r²SCAN+D3(BJ)-ATM gives a neutral Ti vacancy in Ti2InGa (P4/mmm) (32-atom cell, from the pure elements) a formation energy E_f of 1.8 eV.
DFT-LDA gives neutral Vac_O (4-fold site) in V2Mg2O7 (C2/m) (pure-element reservoirs, 33-atom supercell) (remark: doubtful: it includes the strain energy of another functional's geometry) a formation energy E_f of 5.2 eV.
SOGGA gives neutral H_i in CaF2 (P-62m) (27-atom simulation cell, F-rich chemical potentials) a formation energy E_f of 2.9 eV.
r²SCAN predicts that neutral V_O in delafossite PdRhO2 (pure-element reservoirs, 28-atom supercell) has a formation energy E_f of 2.9 eV.
TPSS predicts that neutral Ga_Al (site 3 of 3) in Al5GaP6 (P-4m2) (pure-element reservoirs, 48-atom supercell) (remark: doubtful: it includes the strain energy of another functional's geometry) has a formation energy E_f of 0.5 eV.
MS0 predicts that neutral V_Fe in Fe2LaBa3O9 (P-3m1) (pure-element reservoirs, 30-atom supercell) (remark: doubtful: it includes the strain energy of another functional's geometry) has a formation energy E_f of 6.8 eV.
GGA-PBEsol predicts that neutral V_Ga in Ga2Co3Gd (P6/mmm) (pure-element reservoirs, 36-atom supercell) has a formation energy E_f of 3.2 eV.
HSE gives neutral H_i in AlSc5N6 (Cmmm) (pure-element reservoirs, 24-atom supercell) (remark: doubtful: it includes the strain energy of another functional's geometry) a formation energy E_f of 1.2 eV.
r²SCAN predicts that neutral V_Hf (next to 3 C) in Al2Hf8C3N3 (P-3m1) (pure-element reservoirs, 48-atom supercell) has a formation energy E_f of 5.5 eV.
r²SCAN+SOC gives a neutral Ag-on-In antisite (site 3 of 5) in Ag3In5Sn (Cm) (27-atom cell, from the pure elements) (remark: doubtful: it includes the strain energy of another functional's geometry) a formation energy E_f of 0.1 eV.
HSE gives a neutral Fe-on-Ga antisite (next to 1 Fe, 1 Ga and 2 Ir) in Y2FeIrGa4 (Amm2) (32-atom cell, from the pure elements) (remark: not the ground state; doubtful: it includes the strain energy of another functional's geometry) a formation energy E_f of 0.8 eV.
HSE gives neutral V_Si (site 1 of 8) in ordered Si0.5Ge0.1875Sn0.3125 (P1) (pure-element reservoirs, 32-atom supercell) (remark: doubtful: it includes the strain energy of another functional's geometry) a formation energy E_f of 2.4 eV.
r²SCAN gives neutral V_Mg in MgCaGe (P31m) (pure-element reservoirs, 27-atom supercell) a formation energy E_f of 1.7 eV.
r²SCAN predicts that neutral Mn_Pd (site 3 of 4) in Pd9MnNb2 (P4/mmm) (pure-element reservoirs, 24-atom supercell) has a formation energy E_f of 0.5 eV.
MACE-MPA-0 (machine-learned potential) gives a neutral O vacancy (site 2 of 3) in PbSnO3 (C2/c) (40-atom cell, from the pure elements) a formation energy E_f of 3.2 eV.
r²SCAN predicts that neutral V_N (site 3 of 6) in Al5Ga2InN8 (Pmm2) (pure-element reservoirs, 32-atom supercell) has a formation energy E_f of 4.6 eV.
r²SCAN-L gives neutral V_N in GaZr2N (R3m) (pure-element reservoirs, 28-atom supercell) (remark: doubtful: it includes the strain energy of another functional's geometry) a formation energy E_f of 4.6 eV.
GGA-PBEsol gives neutral V_N (next to 3 Hf and 3 Zr) in TaZr2HfN4 (P3m1) (pure-element reservoirs, 32-atom supercell) a formation energy E_f of 3.6 eV.
GGA-PBEsol predicts that neutral V_Cu in CuMoTi6 (I4/mmm) (pure-element reservoirs, 32-atom supercell) has a formation energy E_f of 1.7 eV.
GGA-PBEsol gives neutral V_Sc (next to 3 Ga and 4 Si) in Ga3Sc4Si (Pmm2) (pure-element reservoirs, 32-atom supercell) a formation energy E_f of 3.7 eV.
GGA-PBEsol predicts that neutral Bi_Au in BiAuCs2 (Cmcm) (pure-element reservoirs, 32-atom supercell) has a formation energy E_f of 0.6 eV.
vdW-DF3-opt2 gives neutral V_Sc (next to 1 Rh, 3 Sc and 12 Zn) in Zn8RhSc3 (Cm) (pure-element reservoirs, 36-atom supercell) (remark: doubtful: it includes the strain energy of another functional's geometry) a formation energy E_f of 2.2 eV.
BLYP gives neutral Sc_Au in Zn3CuAu2Sc3 (P31m) (pure-element reservoirs, 27-atom supercell) (remark: doubtful: it includes the strain energy of another functional's geometry) a formation energy E_f of 2.7 eV.
r²SCAN gives neutral Sb_Cd in Ca2CdSbBi (Cmc2_1) (pure-element reservoirs, 30-atom supercell) a formation energy E_f of 1.8 eV.
GGA-PBEsol predicts that neutral V_Pt (next to 4 Cu and 8 Pt) in InCuPt6 (P4/mmm) (pure-element reservoirs, 32-atom supercell) has a formation energy E_f of 1.7 eV.
PBEsol+D3 gives a neutral Ga-on-Sb antisite (site 3 of 4) in InGa6P3Sb4 (Cm) (42-atom cell, from the pure elements) (remark: doubtful: it includes the strain energy of another functional's geometry) a formation energy E_f of 1.0 eV.
SevenNet-0+D3(BJ) (machine-learned potential) gives a neutral Cd vacancy (site 3 of 3) in Cd3ZnSe2Te2 (Pmm2) (32-atom cell, from the pure elements) a formation energy E_f of 1.5 eV.
GGA-PBEsol predicts that neutral V_Zr (site 2 of 3) in TiZr5N6 (C2/m) (pure-element reservoirs, 36-atom supercell) (remark: doubtful) has a formation energy E_f of 3.2 eV.
MACE-MPA-0+D3(BJ) (machine-learned potential) predicts that neutral O_i in HfGeO4 (C2/c) (pure-element reservoirs, 24-atom supercell) has a formation energy E_f of 2.5 eV.
r²SCAN gives neutral C_i in Pd2PtTe6 (P-3m1) (pure-element reservoirs, 36-atom supercell) a formation energy E_f of 4.1 eV.
r²SCAN gives neutral Mo_Ta (next to 3 Co, 4 Mo and 1 Ru) in CoRuMo2Ta4 (R-3m) (pure-element reservoirs, 32-atom supercell) a formation energy E_f of 0.7 eV.
WC gives neutral V_In (next to 12 In) in ordered In0.875Al0.125 (Fm-3m) (32-atom simulation cell, Al-rich chemical potentials) (remark: doubtful: it includes the strain energy of another functional's geometry) a formation energy E_f of 0.1 eV.